an optimally tuned hybrid (PBE-based, with a spin-orbit correction) predicts that monoclinic Cu3 O1 P1 Se3 (Cm, no. 8) has a calculated excess of the least direct gap over the band gap, by the optimally tuned hybrid of 0.36 eV. an optimally tuned hybrid (PBE-based, with a spin-orbit correction) predicts that cubic Ga2 In6 O8 Pt1 (Fm-3m, no. 225) has a calculated excess of the least direct gap over the band gap, by the optimally tuned hybrid of 0.05 eV. an optimally tuned hybrid (PBE-based, with a spin-orbit correction) predicts that Zn2SiO4 phase IV has a calculated excess of the least direct gap over the band gap, by the optimally tuned hybrid of 0.00 eV. an optimally tuned hybrid (PBE-based, with a spin-orbit correction) gives CdSiN2 (Pna21) a calculated excess of the least direct gap over the band gap, by the optimally tuned hybrid of 0.54 eV. an optimally tuned hybrid (PBE-based, with a spin-orbit correction) predicts that rhombohedral Al1 As1 Ga1 P1 (R3m, no. 160) has a calculated excess of the least direct gap over the band gap, by the optimally tuned hybrid of 0.23 eV. an optimally tuned hybrid (PBE-based, with a spin-orbit correction) predicts that monoclinic Cd2 Mg2 Se1 Te3 (C2, no. 5) has a calculated excess of the least direct gap over the band gap, by the optimally tuned hybrid of 0.00 eV. an optimally tuned hybrid (PBE-based, with a spin-orbit correction) predicts that Ba2Ag2Te3 (C2/m) has a calculated excess of the least direct gap over the band gap, by the optimally tuned hybrid of 0.13 eV. an optimally tuned hybrid (PBE-based, with a spin-orbit correction) gives Cu2InAlS4 (I-4) a calculated excess of the least direct gap over the band gap, by the optimally tuned hybrid of 0.00 eV. an optimally tuned hybrid (PBE-based, with a spin-orbit correction) predicts that 1T-SnSe2 (P-3m1) has a calculated excess of the least direct gap over the band gap, by the optimally tuned hybrid of 0.60 eV. an optimally tuned hybrid (PBE-based, with a spin-orbit correction) predicts that hexagonal P1 Sr1 (P-62m, no. 189) has a calculated excess of the least direct gap over the band gap, by the optimally tuned hybrid of 0.75 eV. an optimally tuned hybrid (PBE-based) gives β-PrZnPO (R-3m) (remark: 4f levels left out) a calculated excess of the least direct gap over the band gap, by the optimally tuned hybrid of 0.00 eV, a tuned share of exact exchange at short range of 23.5 % and a spread of the Wannier function that it's tuned on of 3.22 Å². an optimally tuned hybrid (PBE-based) gives orthorhombic Mg3 O8 V2 (Cmce, no. 64) a calculated excess of the least direct gap over the band gap, by the optimally tuned hybrid of 0.01 eV, a tuned share of exact exchange at short range of 23.5 % and a spread of the Wannier function that it's tuned on of 0.99 Å². an optimally tuned hybrid (PBE-based, with a spin-orbit correction) predicts that monoclinic S1 Se1 Sn1 (P21/c, no. 14) has a calculated excess of the least direct gap over the band gap, by the optimally tuned hybrid of 0.00 eV. an optimally tuned hybrid (PBE-based, with a spin-orbit correction) gives chalcopyrite MgSiAs2 a calculated excess of the least direct gap over the band gap, by the optimally tuned hybrid of 0.00 eV. an optimally tuned hybrid (PBE-based, with a spin-orbit correction) predicts that rhombohedral Bi1 La3 O6 (R-3, no. 148) has a calculated excess of the least direct gap over the band gap, by the optimally tuned hybrid of 0.07 eV. an optimally tuned hybrid (PBE-based, with a spin-orbit correction) gives HfSnO4 (Cmmm) a calculated excess of the least direct gap over the band gap, by the optimally tuned hybrid of 0.00 eV.